First-principles data

FrCsSn₂I₆ (space group Fm3̄m, no. 225) by r²SCAN+rVV10 → mean atomic volume 46.8 Å³/atom